Computed values

At the HSE06 level, the Mg_{Al}–Ca_{Al} center in AlN (charge 0, spin 1, about Cs symmetry, nucleus: Ca with 4 N at 2.18 to 2.25 Å, part of the defect, 2.22 Å from the atom with the most spin) (remark: the ground state is unsure; the isotropic part lacks core polarization) shows a principal ⁴³Ca hyperfine value (smallest in size) of -16.1 MHz, a principal ⁴³Ca hyperfine value (middle in size) of -22.5 MHz and a principal ⁴³Ca hyperfine value (largest in size) of -29.8 MHz.